- a-SiO2 with an OH site density of 4.1 sites/nm², reaction O-H* + Hf(MeCp)2Me(OMe) → O-Hf(MeCp)2Me* + MeOH (Hf(MeCp)2Me(OMe) = methoxo(methyl)bis(methylcyclopentadienyl)hafnium) at a full inhibitor layer of (dimethylamino)trimethylsilane (bound by SiMe3(NMe2) + H* → SiC3H9* + C2H7N; 2.8 per nm²), less one molecule per cell,, surface cell area 1.45 nm², p = 10 Pa: transition-state theory on rev-vdW-DF2//r2SCAN+rVV10 (remark: not checked against measurements; an unconfirmed saddle; one patch of a glass that a learned potential made; the separated products may be too high; the slab has a lower form; with estimated vibrations) log10(net TOF / s⁻¹) at 150 °C, without competing reactions -5.4, log10(net TOF / s⁻¹) at 250 °C, without competing reactions -4.6, log10(net TOF / s⁻¹) at 350 °C, without competing reactions -4.3